DFT results

Formula	Symmetry	System	Method	Result
LiBa2RuO6	R-3m	Ca_Li, 1 of 4 replaced	SevenNet-l3i5 (machine-learned potential)	energy of substitution -2.68 eV
MgSn3O4	C2/m	nanosheet, 2-layer-thick film	r2SCAN+D3(BJ)	direction-averaged hole mass m_h (harmonic mean) 1.020 m₀
LuFe4B	P6/mmm	-	HSE06 hybrid DFT	largest local magnetic moment (spin contribution) 2.921 μB
HfTaSe2Te2	P2/m	nanosheet, thickness 1 layer	optB88-vdW	work function 4.73 eV